First-principles data

Formula	Symmetry	Functional	Remark	Formation energy [eV per atom]
Zr4MoCN4	Imm2, no. 44	N12	doubtful: it includes the strain energy of another functional's geometry	-1.27
NdBiTe	P4/nmm, no. 129	r2SCAN meta-GGA	-	-1.33
3R-ZnIn2S4	-	DFT-LDA	-	-0.67
Ru6Al5Ga3	Pm, no. 6	HSE06 hybrid DFT	doubtful: it includes the strain energy of another functional's geometry	-0.55
Co5Al4Sn	P4/mmm, no. 123	HSE06 hybrid DFT	doubtful: the cells may be in different spin or electronic states, so their differences needn't come from the stated change	-0.24
Y3Ni4Si4	Immm	HSE06 hybrid DFT	-	-0.82
CuNbO3	P2_1/c, no. 14	WC	doubtful: it includes the strain energy of another functional's geometry	-1.96
NbNi2Al5	I4/mmm, no. 139	DFT-LDA	doubtful: it includes the strain energy of another functional's geometry	-0.55
Pb4SnSe5	R-3m	GGA-PBEsol	-	-0.52
ScSi2	Fm-3m, no. 225	r2SCAN meta-GGA	-	0.13
Na2Ga2S3Se	R3m, no. 160	rev-vdW-DF2	-	-0.28
La2GaTe	Cmcm, no. 63	N12	-	-1.07